DFT results

compound  system  functional  remark  result
(-111) facet of monoclinic HfO2 hydroxylated to 2.3 terminal and 2.3 bridging OH sites per nm²  band of the antisymmetric deformation of CH3 bonded to S (2 modes per cell) at the reacting site after the step OH* + MeSO3H → O3SMe* + H2O, computational cell 1.3 nm² in area  DFT-PBEsol  not checked against measurements; the product may have lower forms  IR band intensity per simulation cell (electric field along the surface normal) 1.5 km/mol
α-cristobalite SiO2(101) with 4.9 single silanols per nm²  etch step (*NH)Si(CH3)3 + HCl(g) → *NH2 + SiCl(CH3)3(g) (HCl breaking the last Si-N back bond), 1.63 nm² cell  HSE06-D3(BJ)//r²SCAN+rVV10  not checked against measurements  energy of reaction for infinitely separated reactants and products -0.24 eV; reaction energy ΔEr (free reactants to adsorbed products, desorption excluded) -0.76 eV; E_des of the gaseous product 0.52 eV